La$_{2}$RhIn$_{4}$Ge$_{2}$ (space group I4/mmm, no. 139) / HSE06 / ΔE$_{f}$ -0.70 eV atom⁻¹
Cu$_{3}$NbSe$_{3}$Te (space group R3m, no. 160) / LDA / hole effective mass m$_{h}$* harmonically averaged over directions 0.447 m_e
CuCo$_{2}$Al$_{3}$ (space group I4/mmm, no. 139), shear strain of +2.25% between the [100] and [001] directions / EAM (force field) / ΔE vs. the undeformed cell 1.371 meV atom⁻¹ / shear stress component 1.472 GPa
TaRu$_{2}$Al$_{5}$ (space group I4/mmm, no. 139), pressurized to 6 GPa / PBEsol+DMFT / max. long-lived d moment (PM state) 0.090 Bohr magnetons / largest instantaneous d-electron local moment 1.350 Bohr magnetons / quasiparticle mass renormalisation 1.066
Mg$_{2}$GaVO$_{6}$ (space group R3, no. 146) / TM / hole effective mass m$_{h}$* harmonically averaged over directions 1.225 m_e
Sb$_{2}$InSn (space group P4/mmm, no. 123) / r2SCAN / ΔE$_{f}$ -0.02 eV atom⁻¹
ordered MgS$_{0.5}$Te$_{0.5}$ (space group Pmc2$_{1}$, no. 26) / AM05 / V/N 28.2 Å³ per atom
NbMn2Fe (space group P4/mmm) / SevenNet-0 (machine-learned potential) (remark: without LO-TO splitting) / highest optical phonon frequency at Γ 233 1/cm
MnCo$_{2}$Ge (space group Fm$\bar{3}$m, no. 225) / r2SCAN-L / V/N 11.6 Å³ per atom
CsLiHgTe2 (space group I-4m2) / AM05 / Debye characteristic temperature from elastic data 145.2 K
MgMoN$_{2}$ (space group P6$_{3}$mc, no. 186) / r2SCAN / density 5.694 g/cc / average nearest-neighbour interatomic distance 2.025 Å / unit-cell edge length a 2.940 Å / unit-cell parameter c 11.55 Å / mean distance between the magnesium site and the 4 closest atoms 2.073 Å
Ba2Sc3GaO8 (space group P3) / r2SCAN / V/N 17.9 Å³ per atom
InCuTiCl$_{6}$ (space group P312, no. 149) / HSE06 / calculated VBM–CBM gap 0.96 eV
CaCo$_{3}$SiGe$_{3}$O$_{12}$ (space group R$\bar{3}$, no. 148) / PBEsol / shear modulus (VRH average) 104.7 GPa / E$_{VRH}$ 271.7 GPa / C$_{11}$ 388.8 GPa / C$_{12}$ 143.2 GPa / C$_{13}$ 142.6 GPa / C$_{33}$ 381.3 GPa
Fe$_{3}$Pt$_{2}$Ni$_{3}$ (space group P$\bar{4}$m2, no. 115) / WC / density of electronic states g(E) within roughly 0.2 eV on either side of the Fermi level 0.966 states/eV per atom / spin polarization P close to the Fermi level -58.91 % / largest on-site spin moment 2.823 Bohr magnetons
Hf$_{2}$TiO (space group Cc, no. 9) / HSE06 (remark: without LO-TO splitting) / highest optical phonon frequency at Γ 482 1/cm